Calculated properties

According to r2SCAN meta-GGA, BaMnSO2 in P4/mmm has a net magnetic moment of 0.00 μB/atom.